Computed values

NbW₂MoS₈ [#187] by DFT-LDA (remark: doubtful) -> density of states N(E) averaged over approximately E_F ± 0.4 eV 0.186 states/eV per atom
Nb2TiVO8 [Cm] by GGA-PBE -> density of states N(E) averaged over approximately E_F ± 0.4 eV 0.391 states/eV per atom, spin polarization ratio near the Fermi energy 63.52 %, maximum site-projected spin moment 1.647 μ_B
W₃NbS₇Se [#156] by GGA-PBE -> density of states N(E) averaged over approximately E_F ± 0.4 eV 0.190 states/eV per atom
PbSi₅C₅Sn [#8] by SCAN (remark: doubtful) -> density of states N(E) averaged over approximately E_F ± 0.4 eV 0.213 states/eV per atom
Ta₅NbC₆ [#65] by WC -> density of states N(E) averaged over approximately E_F ± 0.4 eV 0.302 states/eV per atom
RhIr3O8 [Cmmm], +3.38% shear strain between [001] and [010] by GGA-PBE -> density of states N(E) averaged over approximately E_F ± 0.4 eV 0.492 states/eV per atom, strain energy per atom 4.059 meV/atom, τ 3.542 GPa
Mo₂Re₂S₅Se₃ [#6], +4.5% [010]/[001] shear strain by PBE+D3(BJ) (remark: doubtful: the cells may differ in a second way, such as a distortion that only some of them made, so their differences needn't come from the stated change) -> density of states N(E) averaged over approximately E_F ± 0.4 eV 0.457 states/eV per atom, strain energy per atom 3.207 meV/atom
Sc₅Al₂P₇ [#12], (010)-plane biaxial strain: -2% by GGA-PBEsol -> density of states N(E) averaged over approximately E_F ± 0.4 eV 0.167 states/eV per atom, strain energy per atom 12.06 meV/atom, average in-plane stress (σ_xx + σ_yy)/2 (tensile > 0) -5.642 GPa
WMoN2 [P3m1], P3m1 order with 12% unlike pairs by rev-vdW-DF2 -> density of states N(E) averaged over approximately E_F ± 0.4 eV 0.381 states/eV per atom
Ta₃Nb₂VN₆ [#143], (0001)-plane biaxial strain: +2.4% by r²SCAN -> density of states N(E) averaged over approximately E_F ± 0.4 eV 0.143 states/eV per atom, strain energy per atom 26.08 meV/atom, average in-plane stress (σ_xx + σ_yy)/2 (tensile > 0) 15.18 GPa
MgCr4Se8 [R3m], on the lattice of MgCr4S8 by GGA-PBE -> density of states N(E) averaged over approximately E_F ± 0.4 eV 0.346 states/eV per atom, spin polarization ratio near the Fermi energy 68.95 %, maximum site-projected spin moment 2.666 μ_B
Nb3WO8 [C2/m] by r²SCAN -> density of states N(E) averaged over approximately E_F ± 0.4 eV 0.426 states/eV per atom
NbWMo₂S₈ [#44] by GFN1-xTB (tight binding) (remark: doubtful: it relaxed to a cell whose proportions differ from the given one's by over 8%) -> density of states N(E) averaged over approximately E_F ± 0.4 eV 0.293 states/eV per atom
NbSiCSn [#156] by r²SCAN -> density of states N(E) averaged over approximately E_F ± 0.4 eV 0.665 states/eV per atom
vanadium monosulfide [#63] by GGA-PBE -> density of states N(E) averaged over approximately E_F ± 0.4 eV 0.749 states/eV per atom
ordered W₀.₂₅Mo₀.₇₅N [#156], ordered P3m1 structure with 6% unlike-atom pairs by DFT-LDA -> density of states N(E) averaged over approximately E_F ± 0.4 eV 0.385 states/eV per atom, ΔE vs. P6̄m2 order -17.39 meV/atom
Cu2ZnSnSe4 [Amm2] by r²SCAN -> density of states N(E) averaged over approximately E_F ± 0.4 eV 0.188 states/eV per atom, ΔE vs. I4̄2m order 33.91 meV/atom
Au₁₀SnBi [#5] by GGA-PBE -> density of states N(E) averaged over approximately E_F ± 0.4 eV 0.314 states/eV per atom
Zr4VCr2N7 [C2/m] by PW91 -> density of states N(E) averaged over approximately E_F ± 0.4 eV 0.404 states/eV per atom, spin polarization ratio near the Fermi energy 28.96 %, maximum site-projected spin moment 2.765 μ_B
iron [#139], +2.25% [110]/[001] shear strain by GGA-PBE -> density of states N(E) averaged over approximately E_F ± 0.4 eV 1.271 states/eV per atom, maximum site-projected spin moment 1.571 μ_B, strain energy per atom 2.880 meV/atom, τ 3.716 GPa; vs experiment: unstrained Fe (γ (fcc), Fm-3m): ordered moment = 0.7 μB (for Fe, approximate, metastable γ-Fe at low temperature)
ordered Hf₀.₅Zr₀.₅N [#187], ε_[0001] = -1%, uniaxial by GGA-PBEsol -> density of states N(E) averaged over approximately E_F ± 0.4 eV 0.245 states/eV per atom, strain energy per atom 1.849 meV/atom, axial stress under uniaxial loading (tensile positive) -5.213 GPa
PTaC₂ [#156] by optB88-vdW -> density of states N(E) averaged over approximately E_F ± 0.4 eV 0.197 states/eV per atom
ZrRuCo₅Ge₆ [#35], (010)-plane biaxial strain: -1.5% by GGA-PBEsol -> density of states N(E) averaged over approximately E_F ± 0.4 eV 0.716 states/eV per atom, strain energy per atom 8.071 meV/atom, average in-plane stress (σ_xx + σ_yy)/2 (tensile > 0) -6.685 GPa
ScTa₃Fe₈ [#156], moments aligned ferromagnetically by GGA-PBE (remark: doubtful) -> density of states N(E) averaged over approximately E_F ± 0.4 eV 1.160 states/eV per atom, maximum site-projected spin moment 1.587 μ_B